formula	method	result
substitutional As on Ge site 12 (7 Ti neighbors) in the amorphous Ti0.50Ge0.50 contact film on Ge (sample 2)	a tunnelling model on r2SCAN (VASP, relaxed)	log10 of the contact resistivity in Ω cm² -9.30
As for Si in plane 1 (site 2, with 2 Ge and 2 Si as neighbours) at a contact of amorphous Ti0.50(Si,Ge)0.50 on Si0.5Ge0.5, sample 11	r2SCAN (VASP, relaxed)	segregation energy from the bulk -0.694 eV; shift of the electron barrier -0.499 eV; volume added by the dopant 2.86 Å³
O/Re/Pt/Re(0001) at -2% strain	PET-MAD (a learned potential)	O adsorption energy at 1/4 ML -4.30 eV; O adsorption energy from 1/4 to 1/2 ML -4.21 eV; O adsorption energy from 1/2 to 1 ML -3.85 eV; upright O vibration at 1/4 ML 513 cm⁻¹
reaction of F3Si–OSiF3 with HF and H2O	CCSD(T) at the basis limit	barrier 0.178 eV; reaction energy -0.150 eV
O/Mo/Tc/Mo(110) at -3% strain	HSE06 (our DFT code, free layers: 2, k points: 12, layers: 4)	O adsorption energy at 1/4 ML -4.52 eV; O adsorption energy from 1/4 to 1/2 ML -3.75 eV; change in work function at 1/4 ML -0.12 eV
(10-15) grain boundary in Ru with C in hole 3 and S for its roomy atom and S for its tight atom	PET-MAD (a learned potential)	segregation energy per defect -1.04 eV; boundary energy 0.171 J/m²; excess volume 1.10 Å
In-for-Si substitution in layer 2 of a-Ti0.50Si0.50/Si interface sample 4 (site 4, NN: 1 Ti + 4 Si)	r²SCAN	volume added by the dopant 4.51 Å³; energy left once the dopant is taken out 0.00051 eV; volume change left once the dopant is taken out, in size 0.092 Å³
S-doped Mo Σ3(112) GB (substitution at the open site, 2-fold cell)	PET-MAD (a learned potential)	segregation energy per defect -0.856 eV; boundary energy 0.0224 J/m²; excess volume 0.541 Å
O2 on a monolayer of Re on Os(0001), with oxygen at 3/4 ML	PET-MAD (a learned potential)	O2 dissociation barrier 0.00 eV; O2 dissociative adsorption energy -7.46 eV
oxygen on the (110) face of tungsten subjected to +2% strain	r2SCAN (VASP)	O adsorption energy at 1/4 ML -4.38 eV; O adsorption energy from 1/4 to 1/2 ML -4.31 eV; O adsorption energy from 1/2 to 1 ML -3.72 eV; upright O vibration at 1/4 ML 500 cm⁻¹
atom of antimony migrating across linkage 5 (Si²⁺-O-Si⁴⁺, bond angle of 130 degrees) at the -1.2%-strained model A interface between Si(111) and SiO2	HSE06	formation energy relative to the atom in crystalline Si 2.65 eV; energy change in the hop -0.140 eV; migration barrier 0.477 eV
the insertion of AlH into H3Si-I	MP2 (PySCF, basis: jun-cc-pV(Q+d)Z)	binding energy of the complex 21.80 kJ/mol; insertion barrier 19.43 kJ/mol; reaction energy -198.60 kJ/mol